{"formula": "Ag-doped Σ5 (310)[001] symmetric tilt grain boundary in fcc Cu", "case": "replacing Cu, 1.24 solute atoms per nm²", "xc": "PBEsol + Landauer transport", "remark": "the same calculation in r2SCAN missed its lab check on pure metals' clean boundaries", "change in specific resistance relative to the clean grain boundary [fΩ m²]": 0.005, "RA [fΩ m²]": 0.157, "mean reflection coefficient for electrons [%]": 15.2, "conductance per area from the Landauer formula [×10¹⁵ S/m²]": 0.9723}
{"formula": "Mg at the Σ3 (111)[1-10] symmetric tilt grain boundary in bcc Mo", "case": "substituting for Mo, 1.45 solute atoms per nm²", "xc": "r2SCAN + Landauer transport", "remark": "this method missed its lab check on pure metals' clean boundaries; may not be converged", "change in specific resistance relative to the clean grain boundary [fΩ m²]": 0.023, "RA [fΩ m²]": 0.809, "mean reflection coefficient for electrons [%]": 49.5, "conductance per area from the Landauer formula [×10¹⁵ S/m²]": 0.6116}